Computed values

TlCoUS₃ in Cmcm
functional: r2SCAN
1D u_rms(Tl) at 0 K: 0.053 Å
1D u_rms(Co) at 0 K: 0.048 Å
1D u_rms(U) at 0 K: 0.031 Å
1D u_rms(S) at 0 K: 0.053 Å

Ru2O5 in C2/m
functional: r2SCAN
1D u_rms(Ru) at 0 K: 0.031 Å
1D u_rms(O) at 0 K: 0.055 Å

α-Li₇VN₄
functional: r2SCAN
1D u_rms(Li) at 0 K: 0.081 Å
1D u_rms(V) at 0 K: 0.035 Å
1D u_rms(N) at 0 K: 0.055 Å

rock-salt YP
functional: r2SCAN
1D u_rms(Y) at 0 K: 0.037 Å
1D u_rms(P) at 0 K: 0.048 Å

PrRuSi₂ in P2₁/m
functional: r2SCAN
1D u_rms(Pr) at 0 K: 0.033 Å
1D u_rms(Ru) at 0 K: 0.032 Å
1D u_rms(Si) at 0 K: 0.048 Å

CuZrTiO₅ in P2₁2₁2₁
functional: r2SCAN
1D u_rms(Cu) at 0 K: 0.042 Å
1D u_rms(Zr) at 0 K: 0.035 Å
1D u_rms(Ti) at 0 K: 0.038 Å
1D u_rms(O) at 0 K: 0.056 Å

Sc4SiSe3 in I4/mmm
functional: r2SCAN
1D u_rms(Sc) at 0 K: 0.048 Å
1D u_rms(Si) at 0 K: 0.048 Å
1D u_rms(Se) at 0 K: 0.040 Å

K4Ru2OCl10 in I4/mmm
functional: r2SCAN+rVV10
1D u_rms(K) at 0 K: 0.070 Å
1D u_rms(Ru) at 0 K: 0.038 Å
1D u_rms(O) at 0 K: 0.053 Å
1D u_rms(Cl) at 0 K: 0.062 Å

In₂GeS in I4̄2d
functional: r2SCAN+rVV10
1D u_rms(In) at 0 K: 0.044 Å
1D u_rms(Ge) at 0 K: 0.045 Å
1D u_rms(S) at 0 K: 0.054 Å

Li₃SrMnN₃ in R3̄
functional: r2SCAN
1D u_rms(Li) at 0 K: 0.080 Å
1D u_rms(Sr) at 0 K: 0.040 Å
1D u_rms(Mn) at 0 K: 0.037 Å
1D u_rms(N) at 0 K: 0.058 Å

Cu₃MnSe₂S₂ in Cmm2
functional: r2SCAN
1D u_rms(Cu) at 0 K: 0.051 Å
1D u_rms(Mn) at 0 K: 0.044 Å
1D u_rms(Se) at 0 K: 0.044 Å
1D u_rms(S) at 0 K: 0.052 Å

γ-LiBO₂
functional: r2SCAN
1D u_rms(Li) at 0 K: 0.079 Å
1D u_rms(B) at 0 K: 0.048 Å
1D u_rms(O) at 0 K: 0.048 Å

HfMn₂ in P6₃/mmc
functional: r2SCAN
1D u_rms(Hf) at 0 K: 0.030 Å
1D u_rms(Mn) at 0 K: 0.040 Å

MnPtAsO₆ in C2/c
functional: r2SCAN+U
1D u_rms(Mn) at 0 K: 0.039 Å
1D u_rms(Pt) at 0 K: 0.025 Å
1D u_rms(As) at 0 K: 0.032 Å
1D u_rms(O) at 0 K: 0.051 Å

Sr₅Mn₅O₁₃ in P4/m
functional: r2SCAN+U
1D u_rms(Sr) at 0 K: 0.039 Å
1D u_rms(Mn) at 0 K: 0.035 Å
1D u_rms(O) at 0 K: 0.058 Å

MgGa2I8 in C2/m
functional: r2SCAN+rVV10
1D u_rms(Mg) at 0 K: 0.069 Å
1D u_rms(Ga) at 0 K: 0.050 Å
1D u_rms(I) at 0 K: 0.050 Å

BaTb₂NiO₅ in Immm
functional: r2SCAN+U
1D u_rms(Ba) at 0 K: 0.039 Å
1D u_rms(Tb) at 0 K: 0.029 Å
1D u_rms(Ni) at 0 K: 0.040 Å
1D u_rms(O) at 0 K: 0.059 Å

Pb₂OF₂ in P4₂/nmc
functional: r2SCAN
1D u_rms(Pb) at 0 K: 0.035 Å
1D u_rms(O) at 0 K: 0.061 Å
1D u_rms(F) at 0 K: 0.077 Å

YMgScSe4 in Imma
functional: r2SCAN+rVV10
1D u_rms(Y) at 0 K: 0.042 Å
1D u_rms(Mg) at 0 K: 0.060 Å
1D u_rms(Sc) at 0 K: 0.049 Å
1D u_rms(Se) at 0 K: 0.044 Å

Cs₂LiInCl₆ in R3̄m
functional: r2SCAN+rVV10
1D u_rms(Cs) at 0 K: 0.050 Å
1D u_rms(Li) at 0 K: 0.108 Å
1D u_rms(In) at 0 K: 0.041 Å
1D u_rms(Cl) at 0 K: 0.064 Å

Y₂HfO₅ in Pnma
functional: r2SCAN
1D u_rms(Y) at 0 K: 0.038 Å
1D u_rms(Hf) at 0 K: 0.028 Å
1D u_rms(O) at 0 K: 0.058 Å

BaLaZrN3 in P21/m
functional: r2SCAN
1D u_rms(Ba) at 0 K: 0.037 Å
1D u_rms(La) at 0 K: 0.033 Å
1D u_rms(Zr) at 0 K: 0.034 Å
1D u_rms(N) at 0 K: 0.063 Å

NdAl3(BO3)4 in C2/c
functional: r2SCAN
1D u_rms(Nd) at 0 K: 0.033 Å
1D u_rms(Al) at 0 K: 0.042 Å
1D u_rms(B) at 0 K: 0.049 Å
1D u_rms(O) at 0 K: 0.052 Å

TiBO₃ in C2/c
functional: r2SCAN+U
1D u_rms(Ti) at 0 K: 0.039 Å
1D u_rms(B) at 0 K: 0.051 Å
1D u_rms(O) at 0 K: 0.053 Å

MgWF₆ in R3̄
functional: r2SCAN+U
1D u_rms(Mg) at 0 K: 0.052 Å
1D u_rms(W) at 0 K: 0.032 Å
1D u_rms(F) at 0 K: 0.068 Å

MnGaAlSe₄ in I4̄
functional: r2SCAN+rVV10
1D u_rms(Mn) at 0 K: 0.051 Å
1D u_rms(Ga) at 0 K: 0.045 Å
1D u_rms(Al) at 0 K: 0.052 Å
1D u_rms(Se) at 0 K: 0.045 Å

Bi₂MnTe₄ in R3̄m
functional: r2SCAN+rVV10
1D u_rms(Bi) at 0 K: 0.038 Å
1D u_rms(Mn) at 0 K: 0.054 Å
1D u_rms(Te) at 0 K: 0.041 Å

CeHf₃O₈ in P1
functional: r2SCAN
1D u_rms(Ce) at 0 K: 0.029 Å
1D u_rms(Hf) at 0 K: 0.027 Å
1D u_rms(O) at 0 K: 0.054 Å

Sr2Ca(BO3)2 in C2/m
functional: r2SCAN
1D u_rms(Sr) at 0 K: 0.041 Å
1D u_rms(Ca) at 0 K: 0.045 Å
1D u_rms(B) at 0 K: 0.053 Å
1D u_rms(O) at 0 K: 0.061 Å

LiCaSb in Pnma
functional: r2SCAN
1D u_rms(Li) at 0 K: 0.092 Å
1D u_rms(Ca) at 0 K: 0.055 Å
1D u_rms(Sb) at 0 K: 0.040 Å

Rb2NaMnO4 in P21/m
functional: r2SCAN+U
1D u_rms(Rb) at 0 K: 0.053 Å
1D u_rms(Na) at 0 K: 0.063 Å
1D u_rms(Mn) at 0 K: 0.043 Å
1D u_rms(O) at 0 K: 0.071 Å

Li₄MoO₅ in P1̄
functional: r2SCAN
1D u_rms(Li) at 0 K: 0.089 Å
1D u_rms(Mo) at 0 K: 0.034 Å
1D u_rms(O) at 0 K: 0.055 Å